formula  system  functional  remark  result
bare Ru(0001) surface  NH3 adsorbed, slab cell with a surface area of 1.01 nm²  transition-state theory on rev-vdW-DF2//r²SCAN+rVV10  this method missed its lab check on desorption  Arrhenius activation energy for molecular desorption (250 °C) 1.05 eV; base-10 logarithm of the rate constant for desorption of the intact molecule in s⁻¹ at 150 °C 2.9; base-10 logarithm of the rate constant for desorption of the intact molecule in s⁻¹ at 250 °C 5.4; base-10 logarithm of the rate constant for desorption of the intact molecule in s⁻¹ at 350 °C 7.0; base-10 logarithm of the rate constant for desorption of the intact molecule in s⁻¹ at 450 °C 8.1
model SiOCH: methylated a-SiO2, 2.8 Si-CH3 nm⁻², 1.4 OH nm⁻²  tris(dimethylamino)silane adsorbed, slab cell with a surface area of 1.45 nm²  transition-state theory on optB88-vdW//r²SCAN+rVV10  not checked against measurements; one patch of a glass that a learned potential made; the slab may have a lower form  Arrhenius activation energy for molecular desorption (250 °C) 0.96 eV; base-10 logarithm of the rate constant for desorption of the intact molecule in s⁻¹ at 150 °C 7.1; base-10 logarithm of the rate constant for desorption of the intact molecule in s⁻¹ at 250 °C 9.3; base-10 logarithm of the rate constant for desorption of the intact molecule in s⁻¹ at 350 °C 10.7; base-10 logarithm of the rate constant for desorption of the intact molecule in s⁻¹ at 450 °C 11.8
non-crystalline Ta2O5 with 4.7 surface OH groups per square nanometer  H2 adsorbed on a full inhibitor layer of butylphosphonic acid (bound by BuPO3H2 + OH* → PC4H10O3* + H2O; 4.7 per nm²), slab cell with a surface area of 1.27 nm²  transition-state theory on HSE06-D3(BJ)//r²SCAN+rVV10  r2SCAN+rVV10 missed its lab check on layers' densities and losses; one patch of a glass that a learned potential made; the reference surface relaxed to a lower form; the slab has a lower form  Arrhenius activation energy for molecular desorption (250 °C) 0.07 eV; base-10 logarithm of the rate constant for desorption of the intact molecule in s⁻¹ at 150 °C 12.5; base-10 logarithm of the rate constant for desorption of the intact molecule in s⁻¹ at 250 °C 12.7; base-10 logarithm of the rate constant for desorption of the intact molecule in s⁻¹ at 350 °C 12.8; base-10 logarithm of the rate constant for desorption of the intact molecule in s⁻¹ at 450 °C 12.9
bare W(110) surface  MoCl5 adsorbed on a full inhibitor layer of 1,3-dimethylimidazol-2-ylidene (bound by IMe → C5H7N2* + ½ H2; 3.4 per nm²), less one molecule per cell,, slab cell with a surface area of 1.48 nm²  transition-state theory on r²SCAN+rVV10  not checked against measurements; with estimated vibrations  Arrhenius activation energy for molecular desorption (400 °C) 4.57 eV; log10 of the pre-exponential factor for molecular desorption in s⁻¹ at 400 °C 18.7; base-10 logarithm of the rate constant for desorption of the intact molecule in s⁻¹ at 250 °C -25.4; base-10 logarithm of the rate constant for desorption of the intact molecule in s⁻¹ at 400 °C -15.5; base-10 logarithm of the rate constant for desorption of the intact molecule in s⁻¹ at 550 °C -9.3
amorphous Si3N4 with 4.3 NH2 and 4.3 NH per nm²  Mo(CO)6 adsorbed on a full inhibitor layer of pivalic acid (bound by tBuCOOH + NH2* → C5H9O2* + NH3; 3.4 per nm²), less one molecule per cell,, 1.16 nm² cell  transition-state theory on ωB97M-V//r²SCAN+rVV10  not checked against measurements; one patch of a glass that a learned potential made; the slab has a lower form; with estimated vibrations  Arrhenius activation energy for molecular desorption (250 °C) 0.55 eV; base-10 logarithm of the rate constant for desorption of the intact molecule in s⁻¹ at 150 °C 9.9; base-10 logarithm of the rate constant for desorption of the intact molecule in s⁻¹ at 250 °C 11.1; base-10 logarithm of the rate constant for desorption of the intact molecule in s⁻¹ at 350 °C 12.0
bare Mo(110) surface  pivalic acid adsorbed, slab cell with a surface area of 1.12 nm²  transition-state theory on r²SCAN+rVV10  -  Arrhenius activation energy for molecular desorption (250 °C) 2.15 eV; log10 of the pre-exponential factor for molecular desorption in s⁻¹ at 250 °C 18.6; base-10 logarithm of the rate constant for desorption of the intact molecule in s⁻¹ at 150 °C -7.0; base-10 logarithm of the rate constant for desorption of the intact molecule in s⁻¹ at 250 °C -2.1; base-10 logarithm of the rate constant for desorption of the intact molecule in s⁻¹ at 350 °C 1.2; base-10 logarithm of the rate constant for desorption of the intact molecule in s⁻¹ at 450 °C 3.6
bare Cu(111) surface  RuO4 adsorbed on a full inhibitor layer of iodoethane (bound by EtI → C2H5* + I*; 2.7 per nm²), slab cell with a surface area of 1.48 nm²  transition-state theory on optB88-vdW//r²SCAN+rVV10  not checked against measurements; with estimated vibrations  Arrhenius activation energy for molecular desorption (250 °C) 2.39 eV; base-10 logarithm of the rate constant for desorption of the intact molecule in s⁻¹ at 150 °C -11.5; base-10 logarithm of the rate constant for desorption of the intact molecule in s⁻¹ at 250 °C -6.0; base-10 logarithm of the rate constant for desorption of the intact molecule in s⁻¹ at 350 °C -2.3
bare TiN(100)  MoO2Cl2 adsorbed on a full inhibitor layer of bis(dimethylamino)dimethylsilane (bound by SiMe2(NMe2)2 → SiC4H12N* + C2H6N*; 1.1 per nm²), 1.78 nm² cell  transition-state theory on r²SCAN+rVV10  not checked against measurements; with estimated vibrations  Arrhenius activation energy for molecular desorption (400 °C) 4.01 eV; log10 of the pre-exponential factor for molecular desorption in s⁻¹ at 400 °C 19.1; base-10 logarithm of the rate constant for desorption of the intact molecule in s⁻¹ at 250 °C -19.6; base-10 logarithm of the rate constant for desorption of the intact molecule in s⁻¹ at 400 °C -10.9; base-10 logarithm of the rate constant for desorption of the intact molecule in s⁻¹ at 550 °C -5.5